DFT results

| Crystal | Symmetry | Theory | Result |
|---|---|---|---|
| orthorhombic MgSi2B12 | No. 62 | r2SCAN | hydrostatic pressure coefficient of the energy gap -8.9 meV/GPa; computed change in band gap per unit volumetric strain 1.53 eV; computed dE_g^dir/d ln V 1.38 eV; bulk modulus (K) 172 GPa |
| monoclinic In2Nb3Cl9 | No. 12 | r2SCAN | hydrostatic pressure coefficient of the energy gap -54.0 meV/GPa; computed change in band gap per unit volumetric strain 0.67 eV; computed dE_g^dir/d ln V 0.71 eV; bulk modulus (K) 12.5 GPa |
| trigonal RbCaBiBr6 | No. 149 | r2SCAN+rVV10 | hydrostatic pressure coefficient of the energy gap -123 meV/GPa; computed change in band gap per unit volumetric strain 1.53 eV; computed dE_g^dir/d ln V 1.45 eV; bulk modulus (K) 12.4 GPa |
| NH4NiPO4·H2O | Pmn21 | r2SCAN+U+rVV10 | hydrostatic pressure coefficient of the energy gap 18.7 meV/GPa; computed change in band gap per unit volumetric strain -1.14 eV; computed dE_g^dir/d ln V -1.17 eV; d ln M/d ln V 0.00; bulk modulus (K) 60.8 GPa |
| monoclinic BiGaO3 | No. 14 | r2SCAN | hydrostatic pressure coefficient of the energy gap 94.3 meV/GPa; computed change in band gap per unit volumetric strain -3.97 eV; computed dE_g^dir/d ln V -2.57 eV; bulk modulus (K) 42.1 GPa |
| Nb-1212 (Sr2GdCu2NbO8) | No. 140 | r2SCAN | hydrostatic pressure coefficient of the energy gap 2.6 meV/GPa; computed change in band gap per unit volumetric strain -0.37 eV; computed dE_g^dir/d ln V 0.28 eV; d ln M/d ln V 0.07; bulk modulus (K) 140 GPa |
| trigonal BaTiV2O8 | No. 164 | r2SCAN | hydrostatic pressure coefficient of the energy gap 13.6 meV/GPa; computed change in band gap per unit volumetric strain -1.00 eV; computed dE_g^dir/d ln V -1.00 eV; bulk modulus (K) 73.8 GPa |
| orthorhombic Sr2ZnBiAs | No. 36 | r2SCAN+rVV10 | hydrostatic pressure coefficient of the energy gap -21.2 meV/GPa; computed change in band gap per unit volumetric strain 0.78 eV; computed dE_g^dir/d ln V -1.39 eV; bulk modulus (K) 36.9 GPa |
| monoclinic Ba2CuF7 | No. 15 | r2SCAN | hydrostatic pressure coefficient of the energy gap 5.0 meV/GPa; computed change in band gap per unit volumetric strain -0.24 eV; computed dE_g^dir/d ln V -0.24 eV; bulk modulus (K) 48.1 GPa |
| monoclinic Ti2NiPdSn2 | No. 6 | r2SCAN | hydrostatic pressure coefficient of the energy gap 1.4 meV/GPa; computed change in band gap per unit volumetric strain -0.19 eV; computed dE_g^dir/d ln V -0.35 eV; bulk modulus (K) 134 GPa |
| YSc(AsO4)2 | I-4m2 | r2SCAN | hydrostatic pressure coefficient of the energy gap 37.0 meV/GPa; computed change in band gap per unit volumetric strain -5.32 eV; computed dE_g^dir/d ln V -5.29 eV; bulk modulus (K) 144 GPa |
| monoclinic Ag3O2(CO3)2 | No. 14 | r2SCAN | hydrostatic pressure coefficient of the energy gap 50.8 meV/GPa; computed change in band gap per unit volumetric strain -2.00 eV; computed dE_g^dir/d ln V -0.78 eV; d ln M/d ln V -0.14; bulk modulus (K) 39.3 GPa |
| rhombohedral BiMg2InO6 | No. 146 | r2SCAN | hydrostatic pressure coefficient of the energy gap 29.3 meV/GPa; computed change in band gap per unit volumetric strain -4.29 eV; computed dE_g^dir/d ln V -4.21 eV; bulk modulus (K) 147 GPa |
| monoclinic C2H8Cl2CoN4S2 | No. 9 | r2SCAN+rVV10 | hydrostatic pressure coefficient of the energy gap -39.4 meV/GPa; computed change in band gap per unit volumetric strain 0.54 eV; computed dE_g^dir/d ln V 0.80 eV; d ln M/d ln V 0.01; bulk modulus (K) 13.8 GPa |
| triclinic Pb6B10O21 | No. 2 | r2SCAN | hydrostatic pressure coefficient of the energy gap 33.8 meV/GPa; computed change in band gap per unit volumetric strain -1.15 eV; computed dE_g^dir/d ln V -0.29 eV; bulk modulus (K) 34.0 GPa |
| CaNbVO6 | P-31c | r2SCAN | hydrostatic pressure coefficient of the energy gap 9.1 meV/GPa; computed change in band gap per unit volumetric strain -0.94 eV; computed dE_g^dir/d ln V -0.73 eV; bulk modulus (K) 104 GPa |